Experimentally, UO3 (Pm-3m) has a density of 6.67 g/cm³ (δ, X-ray). r²SCAN predicts that UO3 (Pm-3m) has a crystal density of 6.69 g/cc, a ΔE vs. competing phases of -71 meV/atom and a crystal binding energy relative to isolated atoms of 6.72 eV/atom. When InCuS2 (chalcopyrite, I-42d) is measured, the density is 4.75 g/cm³. r²SCAN predicts that InCuS2 (Pna2_1) has a crystal density of 4.75 g/cc, a ΔE vs. competing phases of -39 meV/atom and a crystal binding energy relative to isolated atoms of 3.68 eV/atom. GGA-PBE gives ZnNi5B4 (C2/m) a crystal density of 7.47 g/cc, a ΔE vs. competing phases of 7 meV/atom, a crystal binding energy relative to isolated atoms of 5.26 eV/atom and a Fermi-level density of states of 0.34 per eV per atom. r²SCAN+U gives ReVF6 (R3) a crystal density of 5.45 g/cc and a ΔE vs. competing phases of 110 meV/atom. r²SCAN+rVV10 predicts that Y2Ca2Te5 (R-3m) has a crystal density of 4.90 g/cc, a ΔE vs. competing phases of 45 meV/atom and a crystal binding energy relative to isolated atoms of 4.60 eV/atom. vdW-DF3-opt2 gives TiHg2I6 (R-3) a crystal density of 6.30 g/cc. r²SCAN gives CaCo2SbO6 (R3) a crystal density of 5.56 g/cc, a ΔE vs. competing phases of 129 meV/atom and a crystal binding energy relative to isolated atoms of 4.88 eV/atom. r²SCAN+rVV10 predicts that SnCa3H2 (Cmcm) has a crystal density of 3.08 g/cc, a ΔE vs. competing phases of -29 meV/atom and a crystal binding energy relative to isolated atoms of 3.23 eV/atom. r²SCAN+U predicts that CoAgRbF6 (P4/nmm) has a crystal density of 4.18 g/cc and a ΔE vs. competing phases of 39 meV/atom. Measurements on VBr3 (BiI3 type, R-3) find a density of 4.2 g/cm³ (298 K, pycnometer). r²SCAN+U predicts that VBr3 (R-3c) has a crystal density of 4.65 g/cc. r²SCAN predicts that MoCr3S6 (R-3) has a crystal density of 4.16 g/cc and a crystal binding energy relative to isolated atoms of 4.34 eV/atom. When Ag3SbS3 (R3c) is measured, the density is 5.85 g/cm³ (pyrargyrite, 298 K). GGA-PBEsol gives pyrargyrite Ag3SbS3 (R3c) a crystal density of 6.03 g/cc. r²SCAN gives Zr6Pt16Si7 (Fm-3m) a crystal density of 14.04 g/cc, a ΔE vs. competing phases of 49 meV/atom, a crystal binding energy relative to isolated atoms of 6.47 eV/atom and a Fermi-level density of states of 0.35 per eV per atom. Experimentally, MnF3 (triclinic, distorted rhombohedral, P-1) has a density of 3.66 g/cm³ (powder, X-ray diffraction). r²SCAN+U predicts that MnF3 (P6/m) has a crystal density of 2.97 g/cc. r²SCAN gives LiMg4Ni3O8 (P4/mmm) a crystal density of 4.75 g/cc, a ΔE vs. competing phases of 25 meV/atom, a crystal binding energy relative to isolated atoms of 4.97 eV/atom and a Fermi-level density of states of 0.24 per eV per atom. r²SCAN predicts that half-Heusler PbPtHf (F-43m) has a crystal density of 14.48 g/cc, a ΔE vs. competing phases of 23 meV/atom and a crystal binding energy relative to isolated atoms of 5.74 eV/atom. r²SCAN predicts that Fe3Ca4O9 (Cm) has a crystal density of 4.12 g/cc, a ΔE vs. competing phases of 44 meV/atom, a crystal binding energy relative to isolated atoms of 5.43 eV/atom and a Fermi-level density of states of 0.05 per eV per atom. r²SCAN gives Ir2GdB2 (I4/mmm) a crystal density of 13.05 g/cc, a ΔE vs. competing phases of 74 meV/atom, a crystal binding energy relative to isolated atoms of 6.88 eV/atom and a Fermi-level density of states of 0.27 per eV per atom. r²SCAN gives IrRh3LuB4 (P2_1/m) a crystal density of 11.50 g/cc, a ΔE vs. competing phases of 33 meV/atom, a crystal binding energy relative to isolated atoms of 6.44 eV/atom and a Fermi-level density of states of 0.42 per eV per atom. As measured, CaSi2 (I41/amd) has a density of 2.58 g/cm³ (α-ThSi2 type, high-pressure high-temperature synthesised form, X-ray diffraction). r²SCAN predicts that tetragonal CaSi2 has a crystal density of 2.60 g/cc, a ΔE vs. competing phases of 24 meV/atom, a crystal binding energy relative to isolated atoms of 4.21 eV/atom and a Fermi-level density of states of 0.25 per eV per atom. r²SCAN gives Fe2NiRh (P4/mmm) a crystal density of 9.10 g/cc, a ΔE vs. competing phases of 70 meV/atom, a crystal binding energy relative to isolated atoms of 4.97 eV/atom and a Fermi-level density of states of 0.78 per eV per atom. GGA-PBE predicts that Ca4LaMg4In (P4/mmm) has a crystal density of 2.76 g/cc, a ΔE vs. competing phases of 32 meV/atom, a crystal binding energy relative to isolated atoms of 2.19 eV/atom and a Fermi-level density of states of 0.81 per eV per atom. As measured, SiCl4 (phase not stated) has a density of 1.9 g/cm³ (176 K, solid). r²SCAN+D4 gives SiCl4 (P2_1/c) a crystal density of 1.99 g/cc and a ΔE vs. competing phases of -358 meV/atom. Measurements on Cu2MgSiS4 (phase not stated) find a density of 3.392 g/cm³ (X-ray density, orthorhombic). r²SCAN predicts that Cu2MgSiS4 (I-4) has a crystal density of 3.43 g/cc and a crystal binding energy relative to isolated atoms of 4.08 eV/atom. r²SCAN predicts that OsNaK2O6 (Fmm2) has a crystal density of 4.43 g/cc, a ΔE vs. competing phases of 38 meV/atom and a crystal binding energy relative to isolated atoms of 4.22 eV/atom. r²SCAN+rVV10 gives PdICl (Pc) a crystal density of 5.54 g/cc and a crystal binding energy relative to isolated atoms of 2.87 eV/atom. r²SCAN+U predicts that BiCeBa2O6 (R-3) (spin-restricted) has a crystal density of 7.05 g/cc. r²SCAN predicts that Mg5Ni3Zn2 (Cmcm) has a crystal density of 4.39 g/cc, a ΔE vs. competing phases of 98 meV/atom, a crystal binding energy relative to isolated atoms of 2.64 eV/atom and a Fermi-level density of states of 0.54 per eV per atom. r²SCAN gives Li3Si (Fm-3m) a crystal density of 1.39 g/cc, a crystal binding energy relative to isolated atoms of 2.57 eV/atom and a Fermi-level density of states of 0.327 per eV per atom. r²SCAN predicts that PdNa2Te (P6_3/mmc) has a crystal density of 4.96 g/cc, a ΔE vs. competing phases of 191 meV/atom, a crystal binding energy relative to isolated atoms of 2.79 eV/atom and a Fermi-level density of states of 0.02 per eV per atom. r²SCAN gives KNaPdC2 (P21/m) a crystal density of 3.08 g/cc, a ΔE vs. competing phases of 39 meV/atom and a crystal binding energy relative to isolated atoms of 4.29 eV/atom. r²SCAN gives AgPd2Ca2 (Immm) a crystal density of 6.11 g/cc, a ΔE vs. competing phases of -47 meV/atom, a crystal binding energy relative to isolated atoms of 3.66 eV/atom and a Fermi-level density of states of 0.30 per eV per atom.